Computed values

[optB88-vdW//r2SCAN+rVV10] amorphous HfO2 with 6.7 OH/nm², trimethylgallium adsorbed on a full inhibitor layer of butanethiol (bound by BuSH + OH* → C4H9S* + H2O; 3.3 per nm²), cell footprint 1.19 nm² (remark: not checked against measurements; one patch of a glass that a learned potential made): E_ads of the molecule (negative = bound) = -1.03 eV
[transition-state theory on optB88-vdW//r2SCAN+rVV10] methylated amorphous SiO2 with 2.8 Si-CH3/nm² and 1.4 OH/nm² (model of SiOCH), reaction O-[C3H9Si]* + Mn(iPr-amd)2 → O-Mn(iPr-amd)* + [C3H9Si]iPr-amd (Mn(iPr-amd)2 = bis(N,N'-diisopropylacetamidinato)manganese) at a full inhibitor layer of (dimethylamino)trimethylsilane (bound by SiMe3(NMe2) + H* → SiC3H9* + C2H7N; 0.7 per nm²), cell footprint 1.45 nm², gas pressure set to 10 Pa (remark: not checked against measurements; one patch of a glass that a learned potential made; the slab may have a lower form; with estimated vibrations): log10 of the net turnover frequency in s⁻¹ at 150 °C, neglecting competing reactions = -18.1, log10 of the net turnover frequency in s⁻¹ at 250 °C, neglecting competing reactions = -15.8, log10 of the net turnover frequency in s⁻¹ at 350 °C, neglecting competing reactions = -14.3
[r2SCAN+rVV10] hydroxylated (0001) surface of wurtzite ZnO with 5.6 bridging OH groups per nm², reaction O-H* + Ru(EtCp)2 → O-Ru(EtCp)* + EtCpH (Ru(EtCp)2 = bis(ethylcyclopentadienyl)ruthenium) at a full inhibitor layer of butanethiol (bound by BuSH + OH* → C4H9S* + H2O; 5.5 per nm²), less one molecule per cell,, cell footprint 1.44 nm² (remark: not checked against measurements; from a constrained structure, not a true saddle; the polar slab has an unscreened field): E_TS relative to the separated reactants = 4.00 eV, E_TS − E_IS, with the adsorbed state as initial state (IS) = 4.59 eV, transition-state energy difference between the inhibited and uninhibited surfaces (inhibited − uninhibited, each at its best site) = 3.24 eV
[r2SCAN+rVV10] Mo (110), bare, bis(cyclopentadienyl)dimethylhafnium adsorbed, cell footprint 1.12 nm² (remark: the adsorbed molecule has a nearly broken bond): E_ads of the molecule (negative = bound) = -2.18 eV